First-principles data

Formula	Symmetry	System	Theory	Remark	Result
TiBrI2	#40	+3% uniaxial strain along [010]	r²SCAN	-	electronic density of states near the Fermi level (within about 0.2 eV) 1.246 states/eV per atom; spin polarization near EF 84.47 %; highest spin magnetic moment among all atomic sites 0.467 μ_B
cubic perovskite SrNbO3	Pm-3m	+0.8% biaxial strain in the (111) plane	LAK	-	electronic density of states near the Fermi level (within about 0.2 eV) 0.249 states/eV per atom
AlCaF6	#225	-	r²SCAN+D4	-	electronic density of states near the Fermi level (within about 0.2 eV) 1.410 states/eV per atom
BiPb4Nb4Sb3	#107	-	PET-OMat-S (machine-learned potential)	-	elastic constant C44 46.92 GPa; isotropic Poisson ratio (VRH) 0.274; longitudinal sound velocity vl (polycrystalline) 3.854 km s⁻¹; isotropic aggregate VS 2.149 km s⁻¹; ΘD (elastic) 246.6 K
Cu4FeV	#65	-	GGA-PBEsol	doubtful	calculated band gap 0.00 eV
Pt6CrNb	#187	-	LDA	-	electronic density of states near the Fermi level (within about 0.2 eV) 0.963 states/eV per atom; spin polarization near EF 38.91 %; highest spin magnetic moment among all atomic sites 2.636 μ_B
SbBi3	#229	-	GGA-PBEsol	-	calculated band gap 0.00 eV
InSc3	#221	-	WC+SOC	-	electronic density of states near the Fermi level (within about 0.2 eV) 1.843 states/eV per atom; avg. Fermi velocity vF 1.748 10⁵ m/s
S	Pnnm	+1.6% biaxial strain in the (010) plane	HSE12	-	calculated direct band gap 3.737 eV
anticotunnite Mg2Ge	-	-0.8% biaxial strain in the (001) plane	GGA-PBEsol	-	average volume per atom 19.7 A^3/atom
RuSc6Se2	#189	-	r²SCAN	-	average volume per atom 20.1 A^3/atom
C8H12N4	#2	-	rVV10	-	calculated direct band gap 3.010 eV
Cd2CuV	#123	-	LDA	not the ground state	electronic density of states near the Fermi level (within about 0.2 eV) 0.915 states/eV per atom; avg. Fermi velocity vF 2.773 10⁵ m/s; spin polarization near EF -21.11 %; highest spin magnetic moment among all atomic sites 1.453 μ_B
FeRuPt4Ni4	P4mm	-	r²SCAN	-	total magnetic moment per atom 0.81 μB/atom
BaCoF6	R-3m	-	PET-OMat-S (machine-learned potential)	-	incompressibility 46 GPa
Ni3S	#12	+3.6% shear strain between [010] and [100]	MACE-MPA-0 (machine-learned potential)	-	strain energy 2.474 meV atom⁻¹; τ_shear 1.823 GPa
Ni4Rh	#139	-2% biaxial strain in the (001) plane	GGA-PBEsol	-	lattice parameter a 2.483 Å; unit-cell edge length c 17.79 Å; crystal density 10.23 g cm⁻³; nearest-neighbor distance averaged over all atoms 2.456 Å; smallest first-neighbour distance of nickel 2.442 Å; distance from nickel to the furthest atom in its first coordination sphere 2.572 Å
NaKRbAs	#186	on the lattice of RbKNaSb	HSEsol	-	calculated direct band gap 0.366 eV; median photon energy of the optical transitions 2.381 eV
CoTiGe	#189	at 2.5 GPa	MS1	-	total magnetic moment per atom 0.33 μB/atom
Ni12AlP3	P4/mmm	+1.6% biaxial strain in the (100) plane	HSE	-	electronic density of states near the Fermi level (within about 0.4 eV) 0.414 states/eV per atom; strain energy 4.715 meV atom⁻¹; average in-plane stress (tensile positive) 4.260 GPa
TaPd	P4/nmm	-1% uniaxial strain along [100]	HSE	-	electronic density of states near the Fermi level (within about 0.2 eV) 0.341 states/eV per atom; avg. Fermi velocity vF 7.125 10⁵ m/s
SnAl4SiSe2	#82	-	mBEEF	-	mh* (harmonic average over directions) 0.526 m_0
Ti2N2S	#36	-1% uniaxial strain along [001]	HSE	-	calculated band gap 2.19 eV
HgCuLuAs2	#156	-	GGA-PBEsol	-	calculated band gap 0.00 eV